Computed values

At the rev-vdW-DF2//r2SCAN+rVV10 level, the reaction [C4H12O3Si]* + Ru(tmm)(CO)3 → [C4H12O3Si]Ru(tmm)(CO)2* + CO (Ru(tmm)(CO)3 = tricarbonyl(trimethylenemethane)ruthenium) at a full inhibitor layer of butyltrihydroxysilane (bound by Si(nBu)(OH)3 → SiC4H11O3* + ½ H2; 5.1 per nm²) on bare Ru(0001) (1.57 nm² cell) (remark: not checked against measurements; from a constrained structure, not a true saddle) shows an apparent activation energy relative to the separated reactants of 4.63 eV and a reaction barrier from the adsorbed state of 4.96 eV.
According to transition-state theory on optB88-vdW//r2SCAN+rVV10, the reaction Ru(tmm)(CO)3 → Ru(tmm)(CO)2* + CO (Ru(tmm)(CO)3 = tricarbonyl(trimethylenemethane)ruthenium) at a full inhibitor layer of aniline (bound by aniline → C6H6N* + H*; 1.7 per nm²), less one molecule per cell, on clean amorphous HfO$_{2}$ (1.19 nm² supercell, gas pressure 10 Pa) (remark: not checked against measurements; one patch of a glass that a learned potential made; the reference layer relaxed to a lower form; with estimated vibrations) has an activation energy of the reaction from the adsorbed state, from the local Arrhenius slope at 250 °C of 1.40 eV, a log k (base 10, k in s⁻¹) for the surface reaction from the adsorbed state at 250 °C of -0.4, a log10 of the reverse rate constant in s⁻¹ at 250 °C of 8.6, an Arrhenius-form activation energy for release of the gaseous product from the surface at 250 °C of 0.38 eV, a lg(k$_{des}$/s⁻¹) for gaseous product desorption, T = 250 °C of 11.3 and a log10 of the fraction of impinging molecules that react at 250 °C of -8.1.
At the optB88-vdW//r2SCAN+rVV10 level, the reaction Ru(dmpd)* + H2 → RuH* + Hdmpd on methylated amorphous SiO2 (a model of SiOCH), with 2.8 Si-CH3 and 1.4 OH per nm², carrying the product of O-H* + Ru(dmpd)2 → O-Ru(dmpd)* + Hdmpd (slab cell with a surface area of 1.45 nm²) (remark: not checked against measurements; one patch of a glass that a learned potential made; the precursor's own reaction is doubtful; the slab may have a lower form) shows a reaction energy to the adsorbed products, relative to the separated reactants of -0.34 eV, a reaction energy from the separated reactants to the separated products of 3.27 eV, a reaction energy from the separated reactants to the separated products, with the surface annealed of 2.89 eV and a desorption energy of the gaseous by-product of 3.61 eV.
At the transition-state theory on optB88-vdW//r2SCAN+rVV10 level, the reaction Ru(acac)(CO)2* + H2 → RuH(CO)2* + Hacac on amorphous MoO3 with 4.1 OH per nm² (a model of molybdenum's native oxide), carrying the product of O-H* + Ru(acac)2(CO)2 → O-Ru(acac)(CO)2* + Hacac (1.46 nm² supercell, gas pressure 10 Pa) (remark: not checked against measurements; a lower path may exist; one patch of a glass that a learned potential made; the precursor's own reaction is doubtful) shows a log10(r$_{net}$ / s⁻¹) per site at 150 °C, competing reactions neglected of -18.1, a log10(r$_{net}$ / s⁻¹) per site at 250 °C, competing reactions neglected of -13.8, a log10(r$_{net}$ / s⁻¹) per site at 350 °C, competing reactions neglected of -10.9 and a log10(r$_{net}$ / s⁻¹) per site at 450 °C, competing reactions neglected of -8.8.
At the r2SCAN+rVV10 level, bis(ethylcyclopentadienyl)ruthenium adsorbed on a full inhibitor layer of aniline (bound by aniline → aniline*; 0.9 per nm²) on F-terminated amorphous Al$_{2}$O$_{3}$ (7.2 F nm⁻²) (slab cell with a surface area of 1.11 nm²) (remark: not checked against measurements; one patch of a glass that a learned potential made; the slab has a lower form) shows an energy of molecular adsorption, with negative values meaning bound of -0.90 eV.
At the r2SCAN+rVV10 level, H2 adsorbed on a full inhibitor layer of 1,3-dimethylimidazol-2-ylidene (bound by IMe → C5H7N2* + ½ H2; 3.4 per nm²) on clean TiN(100) (slab cell with a surface area of 1.78 nm²) shows an adsorption-induced dipole moment per cell, positive if its positive end points away from the surface of -0.01 e Å, an adsorbate-induced work function shift of 0.01 eV, a ZPE correction to the adsorption energy of 0.05 eV and a ΔS$_{ads}$^harm at 250 °C, 1 bar of -75 J/(mol K).
According to transition-state theory on optB88-vdW//r2SCAN+rVV10, the reaction O-H* + HfCl4 → O-HfCl3* + HCl at a full inhibitor layer of trimethoxy(propyl)silane (bound by Si(nPr)(OMe)3 + H* → SiC5H13O2* + CH4O; 2.0 per nm²), less one molecule per cell, on a-WO$_{3}$ with 4.1 OH/nm² (W native oxide model) (1.46 nm² supercell, gas pressure 10 Pa) (remark: not checked against measurements; an unconfirmed saddle; one patch of a glass that a learned potential made; other bonds change too; with estimated vibrations) has a log10 of the reverse rate constant in s⁻¹ at 250 °C of 7.4.
At the optB88-vdW//r2SCAN+rVV10 level, (tert-butylimido)tris(dimethylamido)tantalum adsorbed on a full inhibitor layer of aniline (bound by aniline → C6H6N* + ½ H2; 2.7 per nm²), less one molecule per cell, on W (110), bare (slab cell with a surface area of 1.48 nm²) (remark: not checked against measurements; its electronic state is in doubt) shows an energy of molecular adsorption, with negative values meaning bound of -1.31 eV.
According to transition-state theory on rev-vdW-DF2//r2SCAN+rVV10, the reaction [C6H6N]* + TiBr4 → Br* + [C6H6N]TiBr3 at a full inhibitor layer of aniline (bound by aniline → C6H6N* + ½ H2; 5.4 per nm²) on Cu (111), bare (1.48 nm² supercell, gas pressure 10 Pa) (remark: not checked against measurements; a lower path may exist; from a constrained structure, not a true saddle; the final products' energy is unknown; with estimated vibrations) has a log10(r$_{net}$ / s⁻¹) per site at 250 °C, competing reactions neglected of -56.0, a log10(r$_{net}$ / s⁻¹) per site at 400 °C, competing reactions neglected of -43.6 and a log10(r$_{net}$ / s⁻¹) per site at 550 °C, competing reactions neglected of -35.7.
According to transition-state theory on optB88-vdW//r2SCAN+rVV10, the reaction Mo(PhEt)(PhEt·H)* + H2 → MoH(PhEt)(PhEt·H)* + H* (with that H on an atom that held the fragment) on β-Si3N4(0001) with 6.0 OH and 6.0 NH per nm², carrying the product of O-H* + Mo(PhEt)2 → O-Mo(PhEt)(PhEt·H)* (1.50 nm² supercell, gas pressure 10 Pa) (remark: not checked against measurements; a lower path may exist; a product has no bond to the surface, and might desorb; other bonds change too; the reference surface relaxed to a lower form; the slab has a lower form; the surface rearranged as it relaxed) has a log10 of the reverse rate constant in s⁻¹ at 250 °C of 1.9.
At the transition-state theory on rev-vdW-DF2//r2SCAN+rVV10 level, the reaction Mo(CO)6 → Mo(CO)5* + CO* on Co(0001) surface with a full monolayer of hydrogen adsorbed at fcc sites (0.84 nm² supercell, gas pressure 10 Pa) (remark: this method missed its lab check on sticking probabilities; another reaction may be faster; the product can fall back, so it assumes a further step that takes 1 s) shows a log10(r$_{net}$ / s⁻¹) per site at 150 °C, competing reactions neglected of -16.6, a log10(r$_{net}$ / s⁻¹) per site at 250 °C, competing reactions neglected of -16.0, a log10(r$_{net}$ / s⁻¹) per site at 350 °C, competing reactions neglected of -15.7 and a log10(r$_{net}$ / s⁻¹) per site at 450 °C, competing reactions neglected of -15.3.
According to HSE06-D3(BJ)//r2SCAN+rVV10, the reaction O-H* + RuCpEt(CO)2 → O-RuEt(CO)2* + CpH (RuCpEt(CO)2 = dicarbonyl(cyclopentadienyl)(ethyl)ruthenium) on model of the native oxide film on cobalt, wurtzite CoO(0001) with bridging OH at a surface density of 5.7 nm⁻² (slab cell with a surface area of 1.40 nm²) (remark: r2SCAN+rVV10 missed its lab check on barriers) has a reaction barrier from the adsorbed state of 1.79 eV and an apparent activation energy relative to the separated reactants of 0.96 eV.